Computed values

crystal, space group, system, functional, remark, result
InGaCrAlO6, "R3, no. 146", spin spiral with a rotation angle of 120°, HISS, -, calculated band gap 5.35 eV
Y2MnCo3, "R-3m, no. 166", -, PET-OMat-S (machine-learned potential), -, elastic constant C44 31.73 GPa; Poisson's ratio (Hill average) 0.331; longitudinal speed of sound in a polycrystal 4.602 km/s; transverse speed of sound in a polycrystal 2.314 km/s; elastic Debye temperature 309.8 K
K2BaIrO4, "I-4m2, no. 119", "biaxial ε_∥ = -2%, (001) plane", M06-SX, -, largest spin moment on one atom 1.834 μB
Fe3Pt4Cu, "P4/mmm, no. 123", -, HSE03, -, volume 14.0 Å³ per atom
MgCd3Zn2Te6, "P3m1, no. 156", -, TASK, -, mean electron effective mass 0.22 electron masses
Na2ScBiSe2S2, "P2/m, no. 10", -, HSE06 hybrid DFT, -, shortest distance from Se to its first shell of neighbours 2.743 Å; longest distance from Se to its first shell of neighbours 2.975 Å
Ca2NiPdO6, "R-3, no. 148", "R-3-ordered, unlike-pair fraction 100%", GGA-PBEsol, -, formation energy -1.61 eV per atom
MgCd2Hg2S5, "R3m, no. 160", -, EV93, -, hole mass (harmonic mean over directions) 0.364 m_e
Na2HfTaO6, "P4/mmm, no. 123", -, MACE-MPA-0 (machine-learned potential), -, volume 13.4 Å³ per atom
TaNbC2, Pm, -, GGA-PBEsol, -, formation energy -0.66 eV per atom
Pu, "Fddd, no. 70", -, HISS, doubtful: it relaxed to a cell whose proportions differ from the given one's by over 8%, density of states within about 0.2 eV of the Fermi level 0.457 states/eV per atom; mean Fermi velocity 3.788 10⁵ m/s
SrPbHf2O6, "Imm2, no. 44", "biaxial ε_∥ = -1.5%, (100) plane", HSE06 hybrid DFT, -, volume 13.4 Å³ per atom
Sr2Cu2Al, "R-3m, no. 166", -, r2SCAN meta-GGA, -, lattice constant a 4.268 Å; lattice constant c 27.83 Å; density 3.737 g/cm³; mean distance to the nearest neighbour 2.686 Å; shortest distance from Cu to its first shell of neighbours 2.496 Å; longest distance from Cu to its first shell of neighbours 2.590 Å
Co2MgSi, "Fm-3m, no. 225", -, HSEsol, -, density of states within about 0.2 eV of the Fermi level 0.200 states/eV per atom; mean Fermi velocity 4.045 10⁵ m/s; shear modulus (Hill average) 139.2 GPa; Young's modulus (Hill average) 340.2 GPa; elastic constant C11 384.4 GPa; elastic constant C12 113.7 GPa
Au2Mn, "I4/mmm, no. 139", -, OFR2, -, volume 16.2 Å³ per atom
C10H14FeN4O12, "P-1, no. 2", external pressure of 2 GPa, TASK, -, net magnetic moment 0.10 μB per atom
K2PdHg2Cl8, C2/m, -, GGA-PBEsol, without LO-TO splitting, highest zone-center phonon frequency 343 cm⁻¹
YAl2GaN4, Cmmm, -, GGA-PBEsol, -, formation energy -0.98 eV per atom
FePd, "R-3m, no. 166", -, EAM (force field), -, bulk modulus 172 GPa
C8H6S2, P21/c, -, SCAN, -, mean electron effective mass 2.87 electron masses
W2Co3Cu, "R-3m, no. 166", -, r2SCAN meta-GGA, -, bulk modulus 253 GPa
Li2Ba2SbBi, P-6m2, -, PET-MAD-S 1.6 (machine-learned potential), -, volume 32.8 Å³ per atom
C4Br4S3, "P-1, no. 2", -, mTASK, -, calculated band gap 2.59 eV
In2SnGeO7, Cm, -, r2SCANh, -, calculated band gap 3.22 eV